Simulation summary

Ir$_5$Sc$_3$Si$_2$ (space group P4/mbm, No. 127); DFT (r2SCAN); volume per atom: 15.7 Å3/atom
Zr3InC2 (space group P63/mmc), (0001) surface; DFT (r2SCAN); γ$_{surf}$: 1.72 J/m^2
Be$_2$ZnS$_3$ (space group Fdd2, No. 43); DFT (r2SCAN); density ρ: 3.10 g/cm^3; ΔE vs. competing phases: 18 meV atom⁻¹; cohesive energy per atom: 4.10 eV per atom
HgPb$_2$O$_2$I$_2$ (space group C2/m, No. 12), (001) surface; r2SCAN+rVV10; electron affinity (semilocal DFT): 3.98 eV; semilocal IP: 6.02 eV
MgB (space group Cmcm); RPA on RPBE's orbitals, for r2SCAN's lowest face; surface formation energy calculated within the random-phase approximation (RPA): 0.97 J/m^2
1T-GeTe2 (space group P-3m1); r2SCAN+rVV10; net spin moment: 0.00 Bohr magnetons per atom
Sn$_2$Ni$_2$MgLa (space group P-3m1, No. 164), (0001) surface; DFT (r2SCAN); r2SCAN energy change on adsorption of NH$_3$ without dissociation: -0.85 eV
Hf$_2$CsCl$_9$ (space group P2/c, No. 13); r2SCAN+rVV10; volume per atom: 28.3 Å3/atom
NiSnO$_3$ (nickel stannate) (space group R-3, No. 148); r2SCAN+U; maximum local magnetic moment: 1.71 Bohr magnetons; μ_0M_s: 0.00 T; magnetic energy difference ΔE = E$_{other}$ − E$_{FM}$ (lowest-energy other order): -2 meV per magnetic atom
NbK$_3$Se$_4$ (space group Pnma, No. 62); r2SCAN+rVV10; density ρ: 3.43 g/cm^3; ΔE vs. competing phases: -99 meV atom⁻¹; cohesive energy per atom: 3.86 eV per atom
SnHfO$_3$ (space group Amm2, No. 38); r2SCAN+rVV10; density ρ: 8.14 g/cm^3; ΔE vs. competing phases: 182 meV atom⁻¹; cohesive energy per atom: 6.46 eV per atom
Al(SO₄)F (space group P1̄); G₀W₀@r2SCAN; computed G0W0 band gap: 10.84 eV
MoLuO$_4$ (space group P-1, No. 2); DFT (r2SCAN); density ρ: 7.42 g/cm^3; ΔE vs. competing phases: 69 meV atom⁻¹; cohesive energy per atom: 6.38 eV per atom
HgEu$_2$Li (space group P4/mmm, No. 123); r2SCAN+rVV10; bulk elastic modulus: 25 GPa
Ga$_{16}$ZnMg$_7$Si$_8$As$_{32}$ (space group I-42m, No. 121); r2SCANh; computed band gap including spin-orbit coupling: 1.64 eV; density ρ: 4.51 g/cm^3; ΔE vs. competing phases: 13 meV atom⁻¹
Pd$_5$CuSe$_8$ (space group C2/m, No. 12); DFT (r2SCAN); volume per atom: 19.6 Å3/atom